DFT results

Within DD-PBE0 on HSE06 geometries, a phosphorus–vacancy defect pair (P_Si–V_N) in β-silicon nitride (P6₃/m) (charge -3, spin 1/2, on the N site with 3 Si at a mean 1.74 Å, about Cs symmetry, nucleus: N with 2 Si at 1.62 to 1.63 Å, 2.51 Å from the atom with the most spin, mean of 2 alike) (remark: its atoms moved far from the named sites) is found to have an a_iso(¹⁴N) of 9.01 MHz, a ¹⁴N dipolar HFCC A_dip (A∥ = A_iso + 2A_dip) of 1.87 MHz, an e²Qq/h (¹⁴N) of 1.02 MHz and a spin-up minus spin-down electron count in the atom's Voronoi cell of 0.037 electrons.